Q: What does transition-state theory on optB88-vdW//r2SCAN+rVV10 give for the reaction O-[C5H13O2Si]* + Hf(NMe2)4 → O-Hf(NMe2)3* + [C5H13O2Si]NMe2 (Hf(NMe2)4 = tetrakis(dimethylamido)hafnium) at a full inhibitor layer of trimethoxy(propyl)silane (bound by Si(nPr)(OMe)3 + H* → SiC5H13O2* + CH4O; 1.8 per nm²) on TiN(111) + 1 ML O (next-layer N sites) + 1/3 ML H (on O) (1.62 nm² cell, gas at 10 Pa) (remark: not checked against measurements; from a constrained structure, not a true saddle; other bonds change too; with estimated vibrations)?
A: The log10 of the first-order rate constant for reaction of the adsorbed species, in s⁻¹, at 250 °C is -34.6.

Q: What does HSE06 on r2SCAN geometries give for an O atom (bonded to 2 Ga and 1 Zn; to 1 In and 2 Ga without the defect; 2.55 Å from the defect) at interstitial H (charge +1; as a hydroxyl; nearest metals In at 2.5 Å, In at 2.6 Å, Zn at 2.7 Å, In at 2.8 Å and Zn at 2.8 Å) in amorphous In-Ga-Zn oxide (In:Ga:Zn = 1:1:2) (remark: such values missed their lab check; a learned potential made the glass)?
A: The oxygen-17 quadrupolar coupling C_Q is -4.36 MHz.